Simulation summary

monoclinic ordered Zn0.5Cd0.5P2 in Pc, monoclinic
functional: PBEsol
transverse sound velocity v_t of the polycrystalline aggregate: 3.005 km s⁻¹
Debye temperature Θ_D from the average sound velocity: 361.3 K

trigonal Gd2 La1 Pb9 in P-3m1, trigonal
functional: SevenNet-l3i5 (machine-learned potential)
transverse sound velocity v_t of the polycrystalline aggregate: 0.833 km s⁻¹
Debye temperature Θ_D from the average sound velocity: 90.58 K

orthorhombic Mg1 Se3 Zn2 in Pmn2_1, orthorhombic
functional: PBEsol
transverse sound velocity v_t of the polycrystalline aggregate: 2.225 km s⁻¹
Debye temperature Θ_D from the average sound velocity: 259.1 K

monoclinic Hg2 Mg2 S3 Se1 in Pm, monoclinic
functional: PBEsol
transverse sound velocity v_t of the polycrystalline aggregate: 1.755 km s⁻¹
Debye temperature Θ_D from the average sound velocity: 201.9 K